DFT results

With PBEsol, we obtain for the (010) surface of Cd2HgSeTe2 [Cmc21] (7.8 Å film) an electron affinity of 4.18 eV.
Calculations on tetragonal Rb2CdCl2Br2(001) surface [I4/mmm, no. 139] (film 8.4 angstroms in thickness) with BEEF-vdW yield an electron affinity of 3.15 eV.
Calculations on rutile MgF2(100) surface [P4_2/mnm, no. 136] (film 13.9 angstroms in thickness) with LDA yield an electron affinity of 3.00 eV.
With HSE06, we obtain for monoclinic SrYCuS3(010) surface [P2_1/m, no. 11] (film 3.9 angstroms in thickness) an electron affinity of 2.62 eV.
Calculations on the (001) surface of CuGaOS [P21/c] (5.9 Å film) with HSEsol yield an electron affinity of 3.33 eV.
Calculations on tetragonal Ca2B2SiO7(100) surface [P-42_1m, no. 113] (film 3.5 angstroms in thickness) with optB88-vdW yield an electron affinity of 2.17 eV.
Calculations on tetragonal BeTl2SiTe4(100) surface [I-42m, no. 121] (film 4.2 angstroms in thickness) with r2SCAN yield an electron affinity of 4.64 eV.
With LDA, we obtain for a sheet of ZrSe2Cl2 an electron affinity of 4.71 eV.
With LDA, we obtain for a sheet of orthorhombic InGaS2Se [Cmc2_1, no. 36] (layer count 2) an electron affinity of 4.99 eV.
Calculations on rhombohedral CsIF6(11-20) surface [R-3, no. 148] (film 16.2 angstroms in thickness) with r2SCAN+SOC yield an electron affinity of 3.39 eV.
With HSE06+D3, we obtain for a sheet of rhombohedral Li2HfCl6 [R-3, no. 148] (layer count 2) an electron affinity of 3.42 eV.
Calculations on tetragonal Ca2BiF(100) surface [P4/nmm, no. 129] (film 11.6 angstroms in thickness) with r2SCAN+D3(BJ)-ATM+SOC yield an electron affinity of 2.19 eV.